First-principles data

Formula & System & Functional & Remark & (+2/+1) charge transition level above the VBM of monolayer WS₂ [eV] \\
\hline
W replacing Hf near the interface of amorphous HfO₂ on a single WS₂ layer & at a depth of 2.2 Å in amorphous HfO₂ from interface 1, 7-fold coordinated by O & TASK & one site in one model; one charge is only metastable; not converged with the cell's size; its depth differs with its charge; the same calculation in HSE06 missed its lab check & 1.89 \\